PBE run on Fe5Ni3B4 [Pm] finished: calculated density = 7.691 g/cc, average nearest-neighbour interatomic distance = 2.132 Å, a = 5.035 Å, b = 4.234 Å, cell length c = 5.049 Å, ∠(a, c) of the conventional cell = 90.20 deg
PBE+D3(BJ) run on WMoSe3Te [P3m1], neutral Te-on-Mo antisite (Te_Mo), 24-atom cell finished: mean outward displacement of first-shell atoms from the defect site = 0.141 Å, largest host-atom relaxation distance = 0.178 Å
PBEsol run on β-Nb2N [P-31m], (10-10) surface, 13.7 Å film finished: work function φ = 3.9 eV
MACE-MPA-0 (machine-learned potential) run on HfZrCO [R3m] finished: modulus of rigidity (Hill average) = 104.4 GPa, Young's modulus (Voigt–Reuss–Hill average) = 269.6 GPa, C11 = 367.9 GPa, C12 = 149.4 GPa, C13 = 129.6 GPa, C33 = 386.9 GPa
PBE+D3(BJ) run on WVS3Se [P3m1] finished: a = 3.177 Å, cell length c = 12.10 Å
PBE run on Sc2TaNbO8 [P2] finished: atomic volume = 12 Å^3/atom
LDA run on YSc2N3(0 1 0) surface [Immm], 6.9 Å film finished: electron affinity (EA) = 3.3 eV
PBEsol+D3(BJ) run on AlGaO3 [R3c], (11-20) surface, 4.9 Å film (remark: doubtful: it includes the strain energy of another functional's geometry) finished: E_surf = 2.3 J/m2